First-principles data

Calculations on the yttrium chromium oxide Y2Cr3O12 (Fddd) with HSE06 yield a high-frequency dielectric constant ε∞ of 3.54, a n of 1.88, a birefringence Δn of 0.105, a normal-incidence reflectivity from ε∞ of 0.094 and an electronic dipole polarizability of 25.9 Å³ per formula unit.

With r2SCAN, we obtain for the magnesium mercury sulfide MgHg2S3 (Cmc21) (remark: signs depend on the cell's orientation) a second-order non-linear optical coefficient d33 of 29.2 pm/V, a second-order non-linear optical coefficient d32 of -17.9 pm/V and a second-order non-linear optical coefficient d31 of -14.4 pm/V.

With r2SCAN, we obtain for the niobium oxide Nb2O5 (C2) a maximum clamped-ion Pockels coefficient of 1.26 pm/V.

Calculations on the barium phosphide BaP (Pbca) (temperature: 600 K) with r2SCAN+rVV10 yield a cubic anharmonic force as a percentage of the harmonic force at classical thermal displacements of 29, a 4ph percentage of the scattering rate of heat-carrying modes of 12 and a percentage of lattice thermal conductivity from wave-like tunnelling of 12.

Calculations on the barium calcium bismuth sulfide Ba2Ca2Bi2S (I4/mmm) with r2SCAN and r2SCAN+rVV10 yield a static dielectric constant ε0 of 23.8.

With r2SCAN, we obtain for D024 HfPd3 a 1D u_rms(Hf) at 298 K of 0.066 Å and a 1D u_rms(Pd) at 298 K of 0.067 Å.

Calculations on ZnGa2TeS3 (P1) with r2SCAN (remark: signs depend on the cell's orientation) yield a piezoelectric stress constant (e11) of 0.09 C m⁻², a piezoelectric stress constant (e12) of 0.05 C m⁻², a piezoelectric stress constant (e13) of 0.04 C m⁻², a piezoelectric stress constant (e14) of -0.04 C m⁻², a piezoelectric stress constant (e15) of -0.06 C m⁻² and a piezoelectric stress constant (e16) of 0.03 C m⁻².

With HSE06 + SOC, we obtain for electrons in ScGaO3 (P63/mmc) a thermoelectric power (TEP) at 600 K with doping of 1e+18 per cubic centimetre of -461 μV K⁻¹, a thermoelectric power (TEP) at 600 K with doping of 1e+19 per cubic centimetre of -267 μV K⁻¹ and a thermoelectric power (TEP) at 600 K with doping of 1e+20 per cubic centimetre of -108 μV K⁻¹.